Computed values

gaseous SnF4(thf), name: tetrafluoro(tetrahydrofuran)tin / ωB97M-V//ωB97X-D3(BJ) / Sn 5s share of the extra electron's orbital in the fragmented anion 43 % / F 2p share of the extra electron's orbital in the fragmented anion 33 % / Sn 5p share of the extra electron's orbital in the fragmented anion 18 % / share of the extra electron's orbital in the fragmented anion that lies outside the free atoms' occupied shells 5 % / root-mean-square radius of the extra electron's orbital in the fragmented anion 1.8 Å